First-principles data

amorphous Ga-Zn oxide (Ga:Zn = 2:1), O atom (bonded to 1 Ga and 3 Zn; 3.75 Å from the defect) at an O vacancy (charge +2; the missing O was bonded to 2 Ga and 1 Zn; nearest metals Ga at 2.0 Å, Ga at 2.4 Å, Zn at 2.9 Å, Ga at 3.0 Å and Zn at 3.7 Å) by r2SCAN meta-GGA (remark: not checked against measurements; a learned potential made the glass; includes a lasting rearrangement of the glass; without the cell's charged background, about 0.2 eV higher per unit of positive charge; with the core hole its sign may differ) -> O 1s binding energy shift without final-state effects, relative to the O average in the defect-free film -0.04 eV, change in the atom's initial-state O 1s binding energy on introducing the defect -0.41 eV